Ta2Mo9 (space group P-1) | r2SCAN+D3(BJ)-ATM+SOC | average DOS within approximately ±0.4 eV of the Fermi level 0.470 states/eV per atom
Na2CN2 (space group C2/m) | DFT (PBEsol) | cell volume per atom 12.9 Å³/atom